DFT results

Y₄MgS₇ (Cm, No. 8), element: S, site: S7
functional: BSE on r2SCAN
redshift of the first sulfur K-edge peak from the conduction band onset by the Bethe-Salpeter equation: -3.9 eV
S K-edge linear dichroism: 0.14 Mb

ZrS2 (P-3m1)
functional: AMSET without the carriers' screening of phonons (r2SCAN's bands fitted to HSE06's, with spin-orbit coupling)
hole mobility at p = 10¹⁹ cm⁻³ and 600 K (AMSET): 10 cm²/(V s)

(001)-oriented Rb₂Sb₄S₇ surface (P2₁/c, No. 14)
functional: r2SCAN+rVV10
γ_surf: 0.3 J/m²

MgPd₇Au₄ (P1̄, No. 2)
functional: PBEsol
density: 13.95 g/cm3
ΔE vs. competing phases: 6 meV atom⁻¹
D(EF): 0.60 per eV per atom

(201)-oriented BaSr₂Sn₃O₉ surface (C2, No. 5)
functional: r2SCAN+rVV10
γ_surf: 1.5 J/m²

MgTi2O4 (R3m)
functional: r2SCAN
lowest of the three principal plasma energies: 0.19 eV
median-to-maximum ratio of the plasma frequencies along the three principal axes: 1
flat-surface absorptance averaged over the solar spectrum: 65 %
light transmittance τv of a layer of thickness 10 nm under daylight illumination: 97 %
quasi-static Q_LSPR (−ε1/ε2) at 633 nm: 0.83
reflectance at 633 nm: 25 %

HoCd₂ (P6/mmm, No. 191)
functional: r2SCAN with the coupling to phonons
r2SCAN electronic specific heat coefficient γ, including any spin-orbit correction: 7.40 mJ/(mol K²)

Ga₂S₅ (C2/m, No. 12)
functional: rev-vdW-DF2
density: 3.33 g/cm3
ΔE vs. competing phases: 114 meV atom⁻¹

Al₂GeTe (I4̄2d, No. 122), temperature: 300, mass of: Al, mass: 69.7
functional: Boltzmann equation in r2SCAN+rVV10, with Al's mass set to 69.7
share of κ_lat due to interband phonon tunnelling at 300 K (r2SCAN, Boltzmann equation, mass substitution on one element): 1.07 %
four-phonon scattering fraction for heat-carrying modes at 300 K from the Boltzmann transport equation with r2SCAN and an altered atomic mass for one element: 10.2 %
mean free path Λ50 at which the normalized cumulative κ_lat reaches 0.5 (r²SCAN BTE, one element's mass modified, T = 300 K): 124.2 nm
lattice thermal conductivity along the a axis at 300 K from the Boltzmann transport equation in r2SCAN with the atomic mass of one element changed: 14.06 W m⁻¹ K⁻¹
b-direction κph at 300 K from the Peierls–Boltzmann equation at the r²SCAN level, with one element assigned a different atomic mass: 14.06 W m⁻¹ K⁻¹
phonon thermal conductivity in the c direction at 300 K from the BTE with r2SCAN force constants and one element assigned a different mass: 13.45 W m⁻¹ K⁻¹

MgTiN₂ (R3̄m, No. 166)
functional: HSEsol
calculated band gap: 1.2 eV

LiCu₃Ge (P2₁/m, No. 11)
functional: r2SCAN
elastic shear modulus: 43 GPa
modulus of elasticity: 114 GPa

Ag₃Cd₂ (Fdd2, No. 43)
functional: r2SCAN
density: 9.85 g/cm3
ΔE vs. competing phases: 10 meV atom⁻¹
energy of cohesion: 2.20 eV atom⁻¹
D(EF): 0.23 per eV per atom

(110)-oriented BaBS₃ surface (P1, No. 1)
functional: r2SCAN
γ_surf: 0.3 J/m²

Ga3AlN4 (Pm)
functional: r2SCAN
r2SCAN Boltzmann-transport lattice thermal conductivity κl along the best-conducting direction at 300 K: 164.85 W m⁻¹ K⁻¹
increase in κL from natural abundance to isotopically pure at 300 K in r2SCAN: 7.8 %

LiSr₂Tl₃ (Cm, No. 8)
functional: Eliashberg theory (on r2SCAN's linear response, with PBEsol's spin-orbit correction)
r2SCAN λ⟨ω²⟩ with spin-orbit correction where applied: 72 meV²
logarithmic moment ω_log of the Eliashberg spectral function at the r2SCAN level, after any spin-orbit correction: 6.3 meV

MgV₄S₈ (F4̄3m, No. 216)
functional: r2SCAN
elastic shear modulus: 38 GPa
modulus of elasticity: 97 GPa